DFT results

- tetragonal Au5 Pd1 (space group No. 123): PET-OMat-S (machine-learned potential) enthalpy of formation -0.05 eV per atom
- tetragonal Ag1 Ga2 Na1 Se4 (space group No. 121): r2SCAN enthalpy of formation -0.73 eV per atom
- rhombohedral Hf3 Te8 V1 (space group No. 166): PET-OMat-S (machine-learned potential) (remark: doubtful: it includes the strain energy of another functional's geometry) enthalpy of formation -0.67 eV per atom
- rhombohedral ordered Mg0.4Zn0.6S0.2Se0.8 (space group No. 160): MACE-MPA-0 (machine-learned potential) enthalpy of formation -0.96 eV per atom
- cubic Ba2 Cu1 Ir1 O6 (space group No. 225): BLYP (remark: doubtful: it includes the strain energy of another functional's geometry) enthalpy of formation -1.69 eV per atom
- tetragonal La3 Pt4 Sc1 (space group No. 123): PBEsol enthalpy of formation -1.01 eV per atom
- tetragonal Au4 Mg1 P2 (space group No. 136): PBEsol enthalpy of formation -0.06 eV per atom
- hexagonal Bi2 Ti3 V1 Zr3 (space group No. 189): AM05 (remark: doubtful: it includes the strain energy of another functional's geometry) enthalpy of formation -0.22 eV per atom
- triclinic C9H7As3 (space group No. 2): BEEF-vdW (remark: doubtful: it includes the strain energy of another functional's geometry) enthalpy of formation 0.32 eV per atom
- tetragonal Al3 Ba1 Mg1 (space group No. 119): PBEsol enthalpy of formation -0.20 eV per atom
- trigonal ordered Mg0.5Zn1.5PbTe3 (space group No. 156): r2SCAN enthalpy of formation -0.51 eV per atom
- TiLiAu (space group I4mm): SevenNet-0 (machine-learned potential) (remark: not the ground state) enthalpy of formation -0.26 eV per atom
- orthorhombic As2 Hf1 (space group No. 62): MACE-MPA-0 (machine-learned potential) enthalpy of formation -0.75 eV per atom
- Ba5Sn (space group P4/mmm): PBEsol+D3(BJ) (remark: doubtful: it includes the strain energy of another functional's geometry) enthalpy of formation -0.17 eV per atom
- rhombohedral C6 Cu3 Li1 Na2 (space group No. 155): PET-OMat-S (machine-learned potential) enthalpy of formation 0.27 eV per atom
- orthorhombic Fe1 Ge3 Mn2 (space group No. 65): PBEsol enthalpy of formation -0.21 eV per atom